DFT results

When the (010) surface of InAl3Sb4 (Cm) (6.6 Å film) is calculated with DFT-HSE06, the surface energy is 0.6 J/m².

When the (001) Au$_{3}$Ag$_{4}$ surface (C2/m) (12.5 Å slab) is calculated with DFT-r2SCAN, the surface energy is 0.9 J/m².

When the (001) Cu$_{2}$HfSSe$_{2}$ surface (C2/m) (13.3 Å slab) is calculated with DFT-r2SCAN, the surface energy is 0.4 J/m².

When the (110) surface of IrRhZnAl (F-43m) (8.4 Å film) is calculated with r2SCAN+SOC, the surface energy is 2.2 J/m².

When the (110) NiCuAl$_{2}$ surface (Fm$\bar{3}$m) (8.2 Å slab) is calculated with DFT-r2SCAN, the surface energy is 1.5 J/m².

When the (110) surface of SrSc4Ni5 (P4/mmm) (6.8 Å film) is calculated with DFT-PBEsol, the surface energy is 1.2 J/m².

When the (110) Mg$_{3}$HfPd$_{4}$ surface (P4/mmm) (9.2 Å slab) is calculated with DFT-PBEsol, the surface energy is 1.3 J/m².

When the (100) V$_{4}$NiGa surface (Cmmm) (9.8 Å slab) is calculated with DFT-r2SCAN, the surface energy is 2.5 J/m².

When the (11$\bar{2}$0) RuRh$_{2}$ surface (P$\bar{3}$m1) (5.3 Å slab) is calculated with PET-MAD-S 1.6 (machine-learned potential), the surface energy is 2.9 J/m².

When the (100) surface of Nb6MoCr (I4/mmm) (4.5 Å film) is calculated with DFT-PBEsol, the surface energy is 2.5 J/m².

When the (10$\bar{1}$0) surface of CsMnBr$_{3}$ (cesium manganese bromide) (P6$_{3}$/mmc) (13.1 Å slab) is calculated with DFT-HSE06 (remark: not the ground state), the surface energy is 0.1 J/m².

When the (010) surface of Sr2SnO2S2 (C2/m) (3.8 Å film) is calculated with DFT-PBEsol, the surface energy is 0.6 J/m².

We ran DFT-r2SCAN on the (001) surface of Y4Ge2N (I4/mmm) (22.6 Å film) and found that its surface energy is 0.9 J/m².

We ran DFT (LDA) on the (11$\bar{2}$0) Ti$_{2}$AlC surface (R3m) (4.5 Å slab) (remark: doubtful: it includes the strain energy of another functional's geometry) and found that its surface energy is 2.7 J/m².

When the (110) TaW$_{2}$Mo surface (F$\bar{4}$3m) (9.0 Å slab) is calculated with EAM (force field), the surface energy is 2.3 J/m².

When the (10$\bar{1}$0) Zr$_{2}$V$_{3}$Pt surface (P6$_{3}$/mmc) (8.8 Å slab) is calculated with DFT-PBEsol, the surface energy is 2.5 J/m².

When the (010) Al$_{2}$Ge$_{2}$O$_{7}$ surface (P2$_{1}$/c) (4.8 Å slab) is calculated with DFT (LDA) (remark: doubtful: it includes the strain energy of another functional's geometry), the surface energy is 0.8 J/m².

When the (0001) Pt$_{3}$Pd surface (P6$_{3}$/mmc) (9.3 Å slab) is calculated with HISS (remark: doubtful: it includes the strain energy of another functional's geometry), the surface energy is 1.3 J/m².

We ran BEEF-vdW on the (101) V$_{5}$Pt$_{4}$Ni surface (P4/mmm) (10.5 Å slab) (remark: doubtful: it includes the strain energy of another functional's geometry) and found that its surface energy is 2.6 J/m².

When the (10$\bar{1}$1) V$_{7}$W$_{6}$ surface (R$\bar{3}$m) (8.4 Å slab) is calculated with DFT-PBEsol, the surface energy is 3.3 J/m².

When the (110) surface of Hf2Zr3C2N3 (I4/mmm) (6.9 Å film) is calculated with DFT-HSE06 (remark: doubtful: it includes the strain energy of another functional's geometry), the surface energy is 1.6 J/m².

As measured, Ag (Fm-3m) has a mean surface energy of 1.14 J/m² (crystal-vapour). When the (311) fcc silver surface (9.8 Å slab) is calculated with DFT-PBEsol, the surface energy is 1.2 J/m².

We ran DFT-r2SCAN on the (010) Tl$_{4}$InI$_{5}$ surface (Immm) (3.4 Å slab) and found that its surface energy is 0.1 J/m².

When the (101) tetragonal triuranium silicide surface (7.3 Å slab) is calculated with PET-OMat-S (machine-learned potential), the surface energy is 1.6 J/m².